We ran GGA-PBEsol on ordered Sc<sub>0.5</sub>In<sub>0.5</sub>N [R-3m, rhombohedral] (+2% biaxial strain in the (0001) plane) and found that its lattice constant a is 3.298 Å, its lattice constant c is 31.05 Å, its density is 6.396 g/cm³, its mean distance to the nearest neighbour is 2.288 Å, its shortest distance from N to its first shell of neighbours is 2.256 Å and its longest distance from N to its first shell of neighbours is 2.334 Å.
When ordered Sn<sub>0.25</sub>Si<sub>0.75</sub>S<sub>2</sub> [Pmmm, orthorhombic] is calculated with MACE-MPA-0 (machine-learned potential) (remark: without LO-TO splitting), the highest zone-center phonon is 394 cm⁻¹.